First-principles data

- Ca1 Mo2 O8 Sr1 (space group No. 82): DFT (PBEsol) (remark: doubtful) hole mass (harmonic mean over directions) 2.266 m_e